Simulation summary

* low quartz (SiO₂), O self-interstitial neighboring an As atom occupying a Si lattice site, charge 0, spin 1/2, about C1 symmetry, nucleus: Si with 4 O at 1.61 to 1.62 Å, 3.02 Å from the atom with the most spin: PBEsol on HSE06 geometries net spin on the atom (in its Voronoi cell) 0.000 electrons
* 4H-SiC, Cr atom occupying a Si lattice site, 4H polytype, charge -1, spin 3/2, on the quasi-cubic site of Si, about Cs symmetry, nucleus: Si with 4 C at 1.85 to 1.89 Å, 3.08 Å from the atom with the most spin, mean of 4 alike: hybrid DFT (HSE06) net spin on the atom (in its Voronoi cell) 0.019 electrons, net s spin on the atom (in its PAW sphere) 0.005 electrons, net p spin on the atom (in its PAW sphere) 0.006 electrons
* Si, monovacancy neighboring substitutional C, charge -1, spin 1/2, about Cs symmetry, nucleus: Si with 4 Si at 2.35 to 2.36 Å, 3.81 Å from the atom with the most spin, mean of 2 alike: PBEsol on HSE06 geometries net spin on the atom (in its Voronoi cell) 0.036 electrons
* baddeleyite-type HfO₂, La atom occupying a Hf lattice site, charge 0, spin 1/2, about C1 symmetry, nucleus: Hf with 7 O at 2.02 to 2.29 Å, 3.89 Å from the atom with the most spin: r²SCAN on HSE06 geometries net spin on the atom (in its Voronoi cell) 0.004 electrons